First-principles data

With r²SCAN+rVV10, we obtain for C11H10MoNO4Pt (P-1) an electron DOS mass mde of 11 m₀, an effective DOS Nc (T = 300 K) of 9.7e+20 cm^-3, a gap to the next-higher conduction band of 0.39 eV, a hole effective mass of 26 m₀, a hole density-of-states effective mass of 14 m₀ and an effective DOS Nv (T = 300 K) of 1.4e+21 cm^-3.

With r2SCAN meta-GGA, we obtain for Hg2(CN2)Cl2 (P21/c) an electron DOS mass mde of 0.67 m₀, an effective DOS Nc (T = 300 K) of 1.4e+19 cm^-3, a gap to the next-higher conduction band of 0.91 eV, a hole effective mass of 1.4 m₀, a hole density-of-states effective mass of 1.4 m₀ and an effective DOS Nv (T = 300 K) of 4.2e+19 cm^-3.

With r²SCAN+rVV10, we obtain for β-CsBiS2 an electron DOS mass mde of 0.96 m₀, an effective DOS Nc (T = 300 K) of 2.4e+19 cm^-3, a gap to the next-higher conduction band of 0.55 eV, a hole effective mass of 1.9 m₀, a hole density-of-states effective mass of 3.7 m₀ and an effective DOS Nv (T = 300 K) of 1.8e+20 cm^-3.

Calculations on C7H24NNaO5S2 (P-1) with r²SCAN+rVV10 yield an electron DOS mass mde of 2.5 m₀, an effective DOS Nc (T = 300 K) of 1e+20 cm^-3, a gap to the next-higher conduction band of 0.05 eV, a hole effective mass of 33 m₀, a hole density-of-states effective mass of 15 m₀ and an effective DOS Nv (T = 300 K) of 1.5e+21 cm^-3.

Calculations on IrAsTe (P2_1/c) with r2SCAN meta-GGA yield an electron DOS mass mde of 0.99 m₀, an effective DOS Nc (T = 300 K) of 2.5e+19 cm^-3, a gap to the next-higher conduction band of 0.00 eV, a hole effective mass of 0.33 m₀, a hole density-of-states effective mass of 0.56 m₀ and an effective DOS Nv (T = 300 K) of 1e+19 cm^-3.

Calculations on Rb2SbB3O8 (P21/c) with r2SCAN meta-GGA yield an electron DOS mass mde of 0.68 m₀, an effective DOS Nc (T = 300 K) of 1.4e+19 cm^-3, a gap to the next-higher conduction band of 0.38 eV, a hole effective mass of 21 m₀, a hole density-of-states effective mass of 18 m₀ and an effective DOS Nv (T = 300 K) of 2e+21 cm^-3.

With r²SCAN+rVV10, we obtain for Ag5PSe4Br2 (Amm2) an electron DOS mass mde of 0.19 m₀, an effective DOS Nc (T = 300 K) of 2.1e+18 cm^-3, a gap to the next-higher conduction band of 1.28 eV, a hole effective mass of 1.2 m₀, a hole density-of-states effective mass of 4.2 m₀ and an effective DOS Nv (T = 300 K) of 2.1e+20 cm^-3.

Calculations on Sr3Sn2As4 (P2_1/c) with r²SCAN+rVV10 yield an electron DOS mass mde of 1.0 m₀, an effective DOS Nc (T = 300 K) of 2.6e+19 cm^-3, a gap to the next-higher conduction band of 0.00 eV, a hole effective mass of 0.73 m₀, a hole density-of-states effective mass of 0.78 m₀ and an effective DOS Nv (T = 300 K) of 1.7e+19 cm^-3.

With r²SCAN+rVV10, we obtain for K2BaCaSb2 (Pmc2_1) an electron DOS mass mde of 0.37 m₀, an effective DOS Nc (T = 300 K) of 5.7e+18 cm^-3, a gap to the next-higher conduction band of 0.26 eV, a hole effective mass of 0.98 m₀, a hole density-of-states effective mass of 2.1 m₀ and an effective DOS Nv (T = 300 K) of 7.5e+19 cm^-3.

Calculations on KPaAs2 (R-3m) with r²SCAN+rVV10 yield an electron DOS mass mde of 14 m₀, an effective DOS Nc (T = 300 K) of 1.3e+21 cm^-3, a gap to the next-higher conduction band of 0.09 eV, a hole effective mass of 1.8 m₀, a hole density-of-states effective mass of 11 m₀ and an effective DOS Nv (T = 300 K) of 9.3e+20 cm^-3.

Calculations on LiPbCrCl6 (P-31c) with r²SCAN+U yield an electron DOS mass mde of 4.3 m₀, an effective DOS Nc (T = 300 K) of 2.2e+20 cm^-3, a CB1–CB2 separation within the CBM spin channel of 0.01 eV, a hole effective mass of 0.91 m₀, a hole density-of-states effective mass of 0.82 m₀ and an effective DOS Nv (T = 300 K) of 1.9e+19 cm^-3.

With r2SCAN meta-GGA, we obtain for GdTbO2Se (P3m1) an electron DOS mass mde of 1.4 m₀, an effective DOS Nc (T = 300 K) of 4e+19 cm^-3, a CB1–CB2 separation within the CBM spin channel of 0.00 eV, a hole effective mass of 0.84 m₀, a hole density-of-states effective mass of 2.0 m₀ and an effective DOS Nv (T = 300 K) of 7.3e+19 cm^-3.